| Formula | Symmetry | System | Theory | Remark | Result |
|---|---|---|---|---|---|
| monoclinic HfO2 | P21/c | Zr on Hf's site next to interstitial O, charge 0, on the O site with 3 Hf at 2.04 to 2.14 Å, atom: Zr with 8 O at 2.08 to 2.31 Å, part of the defect | r²SCAN ΔSCF | such values missed their lab check, which had only other elements | initial-state term of ΔE_B(Zr 3d) (reference: Zr on the Hf site, defect charge 0) 0.29 eV |
| *CH2C(N)CHO → *CH2C(N)CO + *H over Cu(111) | - | - | RPBE//rev-vdW-DF2 | not checked against measurements | Δ_rE for separately adsorbed species 0.88 eV |
| a-InGaZnO4 obtained at a quenching rate of 3 K ps⁻¹ | - | Zn atom (bonded to 5 O; 3.17 Å from the defect) at interstitial H (charge +1; as a hydroxyl; nearest metals Ga at 2.3 Å, Ga at 2.4 Å, In at 2.6 Å, Ga at 3.0 Å and Ga at 3.0 Å) | DFT (r2SCAN) | not checked against measurements; a learned potential made the glass; without the cell's charged background, about 0.2 eV higher per unit of positive charge; with the core hole its sign may differ | initial-state contribution to the Zn 1s binding energy shift from the average over Zn atoms in the defect-free film 0.45 eV; initial-state Zn 1s core-level binding energy shift relative to the same atom in the defect-free structure 0.06 eV |
| amorphous SiO2 bearing 4.1 OH groups per square nanometer | - | C atom (in C2H5Ga; bonded to 2 H, C and Ga) of the adsorbed product of the step O-H* + O-GaEt2* → (O)2GaEt* + C2H6 (earlier: GaEt3 binds at O-H and loses Et as C2H6), adsorbed at an areal density of 0.69/nm² | PBEsol ΔSCF on r²SCAN+rVV10 geometries | not checked against measurements; one small patch, and a learned potential made the glass; the surface is metastable, as it has a lower form; the product may have lower forms | core-level C 1s binding-energy shift (relative to C bonded to 2 H, C and Ga in gaseous GaEt3) 0.98 eV |
| β-trisilicon tetranitride | - | Ga atom occupying a Si lattice site, charge 0, spin 1/2, about Cs symmetry, nucleus: Ga with 4 N at 1.85 to 1.95 Å, part of the defect, 1.95 Å from the atom with the most spin | hybrid DFT (HSE06) | - | ⁶⁹Ga nuclear quadrupole coupling eQV_zz/h 26.1 MHz; quadrupole asymmetry parameter 0.32; atomic spin population (Voronoi partitioning) -0.005 electrons; l = 0 projected spin population in the atom's PAW sphere -0.003 electrons; p-orbital spin population in the atom's PAW sphere -0.009 electrons; integrated d spin density inside the atomic PAW sphere 0.005 electrons |
| the gas-phase dissociative ionization e⁻ + Cr(OH)2 → Cr(OH)⁺ + OH + 2 e⁻ | - | - | ωB97M-V//ωB97X-D3(BJ) | not checked against measurements | thermochemical threshold at 0 K 11.59 eV |
| bare W(110) | - | inhibitor layer of imidazole (bound by imidazole → C3H3N2* + ½ H2), 1.48 nm² cell | RPBE//r²SCAN+rVV10 | r2SCAN+rVV10 missed its lab check on layers' densities and losses | ΔE per molecule added, θ = 4 → 4.7 nm⁻² 0.17 eV; ΔE per molecule added, θ = 4.7 → 5.4 nm⁻² 0.75 eV; ΔE per molecule added, θ = 5.4 → 6.1 nm⁻² 1.00 eV; ΔE per molecule added, θ = 6.1 → 6.7 nm⁻² 3.15 eV |
| Cl substituting for Ti at the (131) twin boundary in C54 TiSi2 | - | substituting for Ti 3.2 Å from the boundary plane, one solute atom per 0.73 nm², with a the shortest axis and c the longest | DFT (r2SCAN) | not checked against measurements; the solute relaxes over 1 Å off that site | segregation energy relative to a substitutional site in bulk TiSi2 (negative = favorable segregation) -0.23 eV |
| O/TiN(111) (1 ML in bulk-continuation N sites, 1/3 of the O present as OH) | - | Hf atom (bonded to 4 Cl, and to O of the surface) of intact adsorbed HfCl4, adsorbed at an areal density of 1.08/nm² | PBEsol ΔSCF on r²SCAN+rVV10 geometries | its lab check passed, but had no case like this; an idealized termination; its calibration, in a metal, may not carry over; less sure for a transition metal in a compound | E_B(Hf 4f7/2) (E_F = 0, calibrated to one experimental line) 16.52 eV |
| OAc⁻ + Sn DEA channel of gaseous Sn(OAc) | - | - | CCSD(T)//ωB97X-D3(BJ) | not checked against measurements; an atom's spin-orbit lowering may be too small | thermochemical threshold at 0 K 0.84 eV |
| Al(N(CH3)2)(Me-amd)* → Al(N(CH3)2)* + Me-amd* on the Al/Co-terminated CoAl(110) surface | - | Me-amd: N,N'-dimethylacetamidinate | harmonic transition-state theory on optB88-vdW//rev-vdW-DF2 | the same calculation in rev-vdW-DF2 missed its lab check on barriers | log10 of the forward rate coefficient in s⁻¹ at 200 °C 4.7; log10 of the forward rate coefficient in s⁻¹ at 300 °C 5.9; log10 of the forward rate coefficient in s⁻¹ at 400 °C 6.8; log10 of the reverse reaction rate per site in s⁻¹ at unit coverages and 300 °C 9.2 |
| [TiO(C2H3O2)(H2O)4]+ in water | - | distorted pentagonal bipyramidal, singlet, ligand bound by 2 carboxyl O; ligand, in any protonation state: acetate | ωB97M-V/SMD//B3LYP-D4 with no outer waters | - | Ti charge in Knizia's intrinsic atomic orbital scheme 1.41 e; intrinsic atomic orbital charge on the acetate ligand -0.49 e; average net charge per water ligand from IAO population analysis 0.17 e; oxo ligand charge (IAO) -0.61 e; intrinsic atomic orbital (IAO) charge of the most positive hydrogen 0.445 e |
| a-In–Ga–Zn–O with cation ratio In:Ga:Zn = 1:1:2 | - | Zn atom (neighbours O at 1.87, 1.91 and 1.99 Å; H at 1.74 Å; nearest metal Ga at 2.98 Å; 1.74 Å from the defect) at an O vacancy holding two H (charge +2; as one H on metal and a hydroxyl; the missing O was bonded to 2 In and 2 Zn; nearest metals Zn at 1.8 Å, In at 2.1 Å, In at 2.4 Å, Zn at 3.0 Å and Ga at 3.4 Å) | LAK ΔSCF on r²SCAN geometries | not checked against measurements; a learned potential made the glass; without the cell's charged background, about 0.2 eV higher per unit of positive charge | Zn 2p XPS binding energy shift vs. the mean over Zn atoms in the defect-free film -0.04 eV |
| the reaction CH2NH* → CH2N* + H* on Al/Sc-terminated Al3Sc(111) | - | - | optB88-vdW//rev-vdW-DF2 | not checked against measurements | Δ_rE for separately adsorbed species 0.00 eV |
| gas-phase reaction SiBr3N(CH3)2 → CH3NCH2 + SiHBr3 | - | - | r²SCAN-D4//PBE0-D3(BJ) | not checked against measurements | heat of reaction, ΔH, at 298 K 165.9 kJ/mol |
| palladium monosilicide (PdSi) | Pnma | Pd vacancy | RPBE | the same calculation in r2SCAN missed its lab check on diffusion in compounds | migration energy along the b axis 1.39 eV; activation energy for diffusion along b (formation + migration), stoichiometric crystal at 300 °C 2.14 eV |